Computed values

formula; system; method; Wiberg bond index of the Si–Ge bond to the leaving group; IAO net charge q(Si) of the central atom [e]; IAO partial charge of the leaving germanium atom [e]
the intermediate in the aqueous oxidation of the Si-Ge bond of Si(GeH3)(OH)2-GeH3 (a cluster model of SiGe) by H2O2; "4 further explicit waters, etchant at 1 mol/L, multistep oxidation; at this point: adduct"; ωB97M-V/SMD//B3LYP-D4; 0.86; 1.16; 0.14